[HSE06] Ag2InGaS4 [No. 121], temperature: 50: HSE06 κ_ph(50 K) along the crystallographic c axis from the Peierls–Boltzmann equation = 17.63 W/m-K
[HSE06] BaGa2SiS6 [P1], temperature: 50: HSE06 κ_ph(50 K) along the crystallographic c axis from the Peierls–Boltzmann equation = 4.79 W/m-K